First-principles data

monoclinic C13H22O2 [P2_1] by r2SCAN+rVV10 => average Bader charge of C 0.08 e, average Bader charge of H 0.06 e, average Bader charge of O -1.21 e
C10H8Br2Cl2CuN2 [P21/c] by r2SCAN+rVV10 => mean Bader basin volume V_Bader of N 11.5 Å^3, mean Bader basin volume V_Bader of H 6.4 Å^3, mean Bader basin volume V_Bader of Cu 12.1 Å^3, mean Bader basin volume V_Bader of C 10.5 Å^3, mean Bader basin volume V_Bader of Br 35.0 Å^3, mean Bader basin volume V_Bader of Cl 33.6 Å^3
SrCu2GeP [I4mm] by DFT-r2SCAN => K0 86 GPa
triclinic KTcH2F8 [P-1] by r2SCAN+rVV10 => magnetic moment on the technetium atom 1.06 μ_B